LAK on r²SCAN geometries gives an In atom (neighbours O at 2.04, 2.08, 2.17, 2.17 and 2.32 Å; nearest metal In at 3.15 Å; 4.93 Å from the defect) at an O vacancy (charge +1; the missing O was bonded to 1 In, 1 Ga and 2 Zn; nearest metals Zn at 1.9 Å, Ga at 2.0 Å, In at 2.5 Å, Zn at 2.9 Å and Ga at 3.7 Å) in a-InGaZnO4 model prepared by cooling at 3 K/ps (remark: not checked against measurements; a learned potential made the glass; the isotropic part lacks core polarization; this form is never the stable one in HSE06) an isotropic ¹¹⁵In hyperfine coupling of 109 MHz, a principal ¹¹⁵In hyperfine value (smallest in size) of 105 MHz, a principal ¹¹⁵In hyperfine value (middle in size) of 105 MHz and a principal ¹¹⁵In hyperfine value (largest in size) of 117 MHz.